First-principles data

- the reaction BH2OC(CH3)(CHC(CH3)(O))* → acac* + BH2* on Ru(10-11), acac: acetylacetonate: RPBE//rev-vdW-DF2 activation barrier relative to the adsorbed reactant 0.91 eV, transition-state level on the energy profile, with the gas-phase reactant as zero 0.06 eV
- scission of surface-bound Mo(C$_6$H$_6$)(CO) into surface-bound Mo(C$_6$H$_6$) and CO on Mo(110): r2SCAN+rVV10//rev-vdW-DF2 (remark: the same calculation in rev-vdW-DF2 missed its lab check; close to its periodic image, so may depend on the cell's size; an earlier saddle may be higher) activation barrier relative to the adsorbed reactant 0.72 eV